Computed values

Q: What does r2SCAN meta-GGA give for Al-site Ga (Ga_Al) (next to 6 Ni) in ZrNiCuAl (P-3m1, #164) (1 of 8 replaced)?
A: The a is 4.138 Å, the c-axis lattice parameter is 8.025 Å, the mean dopant–neighbour distance over the 6 closest atoms is 2.489 Å and the change in cell volume per atom is -0.080 %.

Task: estimate the r2SCAN meta-GGA result for a film, in (110) orientation, of RbScO2 (roughly 10 angstroms thick, using the ordered phase's crystallographic axes, outermost rubidium atoms replaced by potassium).
Answer: electron affinity χ 1.3 eV

Q: What does MACE-MPA-0 (machine-learned potential) give for SrZn3 (R-3m, #166) (remark: without LO-TO splitting)?
A: The highest phonon wavenumber at q = 0 (without LO–TO splitting) is 167 1/cm.

Task: estimate the r2SCAN meta-GGA result for a neutral missing Ru atom (v_Ru) (site 3 of 3) in Zr4Ru5Ga (P4/mmm, #123) (40-atom host supercell).
Answer: density of states within about 0.4 eV of the Fermi energy 0.274 states/eV per atom

Q: What does r2SCAN+SOC give for the (001) face of La2GaTe (Cmcm, #63) (4.4 Å thick film) (remark: doubtful: it includes the strain energy of another functional's geometry)?
A: The specific surface energy is 0.8 J/m^2.

Q: What does DFT (PBEsol) give for a neutral missing Sb atom (v_Sb) (4-fold site) in BaPt2Sb2 (C2/m, #12) (40-atom host supercell)?
A: The density of states within about 0.4 eV of the Fermi energy is 0.484 states/eV per atom.

Task: estimate the DFT (PBEsol) result for ordered Cd0.75Hg0.25Se (Pmc21, #26).
Answer: formation energy -0.5 eV atom⁻¹

Q: What does MACE-MPA-0 (machine-learned potential) give for ordered Hf1.5Ti0.5Ru (Amm2, #38)?
A: The Voigt–Reuss–Hill shear modulus is 56.50 GPa, the Hill Young's modulus E_H is 151.2 GPa, the frequency of the highest optical mode at Γ in the computed cell is 227.0 1/cm, the ΔH_mix relative to Hf2Ru (I4/mmm) and Ti2Ru (I4/mmm) is 26.25 meV/atom, the Poisson's ratio (Hill) is 0.338 and the polycrystalline P-wave velocity is 4.353 km/s.

Task: estimate the r2SCAN meta-GGA result for a neutral Au antisite on the Ag site (Au_Ag) in Au4AgCu2 (Pbam, #55) (28-atom host supercell).
Answer: avg. 1NN radial relaxation around the defect (+ outward, − inward) -0.003 Å and maximum host-atom displacement 0.045 Å

Task: estimate the r2SCAN meta-GGA result for Fe6CoNi5 (P4/mmm, #123).
Answer: density of states within about 0.4 eV of the Fermi energy 0.718 states/eV per atom, degree of spin polarisation around E_F -63.56 % and maximum atom-resolved spin moment 2.997 μB

Task: estimate the SOGGA result for the (110) face of Pd2AuCu3 (P4/mmm, #123) (8.6 Å thick film).
Answer: theoretical band gap E_g 0.0 eV

Task: estimate the PBE0@PBE result for a two-dimensional (2D) nanosheet of SnSSe (P63mc, #186) (layer number N = 1).
Answer: theoretical lowest direct band-gap energy E_dir 2.884 eV